Q: What does HSE06 hybrid DFT give for nitrogen replacing germanium at the interface between NiGe(010) and Ge(001) (incorporated dose: 1.55x10^14 at/cm2) (remark: another sort of site lies lower; a coarse k-mesh; an idealized interface; the same calculation in r2SCAN failed its lab check)?
A: The ΔφBn, doped minus clean interface is 0.03 eV.

Task: estimate the r2SCAN meta-GGA result for interfacial O interstitial, WSi2(110) on Si(111) (incorporated dose: 1.95x10^14 at/cm2) (remark: another sort of site lies lower; an idealized interface; this method failed its lab check).
Answer: ΔφBn, doped minus clean interface -0.23 eV

Q: What does r2SCAN meta-GGA give for F as an interstitial at the interface of C54-TiSi2(010) on Si(001) (0.67×10¹⁴ per cm²) (remark: another sort of site lies lower; an idealized interface; this method failed its lab check)?
A: The ΔφBn, doped minus clean interface is -0.03 eV.

Q: What does r2SCAN meta-GGA give for NiGe(001)/Ge(001) interface with C substituted for Ge (incorporated dose: 1.03x10^14 at/cm2) (remark: another sort of site lies lower; the Fermi level reaches a band edge; an idealized interface; this method failed its lab check)?
A: The ΔφBn, doped minus clean interface is -0.06 eV.

Q: What does r2SCAN meta-GGA give for Sn in place of In at the interface of TiN(001) on InP(001) (1.43×10¹⁴ per cm²) (remark: the Fermi level reaches a band edge; an idealized interface; this method failed its lab check on Si and Ge)?
A: The ΔφBn, doped minus clean interface is 0.01 eV.

Q: What does r2SCAN meta-GGA give for interstitial fluorine segregated at the TiN(001)/Si(001) interface (incorporated dose: 1.35x10^14 at/cm2) (remark: an idealized interface; this method failed its lab check)?
A: The ΔφBn, doped minus clean interface is 0.03 eV.

Q: What does r2SCAN meta-GGA give for Se_N substitutional defect at the interface between Pt(311) and GaN(10-10) (incorporated dose: 0.67x10^14 at/cm2) (remark: an idealized interface; this method failed its lab check on Si and Ge)?
A: The ΔφBn, doped minus clean interface is -0.17 eV.

Q: What does r2SCAN meta-GGA give for interfacial Cl interstitial, TiSi(001) on Si(111) (incorporated dose: 1.95x10^14 at/cm2) (remark: another sort of site lies lower; a lone dopant may differ; an idealized interface; this method failed its lab check)?
A: The ΔφBn, doped minus clean interface is -0.16 eV.

Q: What does HSE06 hybrid DFT give for Sn_Ga substitutional defect at the interface between Pt(311) and GaN(10-10) (incorporated dose: 2.02x10^14 at/cm2) (remark: a lone dopant may differ; an idealized interface; the same calculation in r2SCAN failed its lab check on Si and Ge)?
A: The ΔφBn, doped minus clean interface is -0.28 eV.

Task: estimate the r2SCAN meta-GGA result for W-for-Ti substitution at the TiSi2(311)/Si(111) interface, TiSi2 in the C54 phase (incorporated dose: 1.3x10^14 at/cm2) (remark: a nearly equal site gives another shift; an idealized interface; this method failed its lab check).
Answer: ΔφBn, doped minus clean interface -0.02 eV

Q: What does r2SCAN meta-GGA give for CoSi2(110)/Si(110) interface with C substituted for Si (incorporated dose: 0.8x10^14 at/cm2) (remark: another sort of site lies lower; an idealized interface; this method failed its lab check)?
A: The ΔφBn, doped minus clean interface is 0.01 eV.

Q: What does HSE06 hybrid DFT give for Ge in place of Ga at the interface of Pt(001) on GaN(0001) (1.42×10¹⁴ per cm²) (remark: a coarse k-mesh; a lone dopant may differ; an idealized interface; the same calculation in r2SCAN failed its lab check on Si and Ge)?
A: The ΔφBn, doped minus clean interface is -0.19 eV.

Task: estimate the HSE06 hybrid DFT result for C in place of Si at the interface of NiSi(212) on Si(001) (1.69×10¹⁴ per cm²) (remark: another sort of site lies lower; an idealized interface; the same calculation in r2SCAN failed its lab check).
Answer: ΔφBn, doped minus clean interface -0.01 eV

Q: What does HSE06 hybrid DFT give for platinum contact on GaAs, Pt(001)/GaAs(001), with tin on the gallium site at the interface (incorporated dose: 1.56x10^14 at/cm2) (remark: a coarse k-mesh; a lone dopant may differ; an idealized interface; the same calculation in r2SCAN failed its lab check on Si and Ge)?
A: The ΔφBn, doped minus clean interface is 0.18 eV.

Task: estimate the r2SCAN meta-GGA result for antimony replacing silicon at the interface between NiSi(212) and Si(001) (incorporated dose: 1.69x10^14 at/cm2) (remark: a lone dopant may differ; an idealized interface; this method failed its lab check).
Answer: ΔφBn, doped minus clean interface -0.17 eV

Task: estimate the r2SCAN meta-GGA result for interfacial O interstitial, NiSi(212) on Si(001) (incorporated dose: 1.69x10^14 at/cm2) (remark: another sort of site lies lower; an idealized interface; this method failed its lab check).
Answer: ΔφBn, doped minus clean interface -0.04 eV